DFT results

Compound; Symmetry; Method; Result
TlOsF₆; R3̄m; DFT (r2SCAN); CBM effective mass 20.00 m₀
Ba₂Cu₂AlF₁₂; P1̄; DFT (r2SCAN); "elastic modulus c11 103 GPa; elastic modulus c12 52.8 GPa; elastic modulus c13 46.5 GPa; elastic modulus c22 120 GPa; elastic modulus c23 51.7 GPa; elastic modulus c33 81.4 GPa"
Zr10AuBi6; P-31m; DFT (r2SCAN); "reflectivity (450 nm) 44 %; reflectivity (550 nm) 48 %; reflectivity (633 nm) 50 %; reflectivity (650 nm) 51 %"
apatite-type Sr₅(PO₄)₃Br; -; DFT (r2SCAN); formation energy from the elements -3.13 eV per atom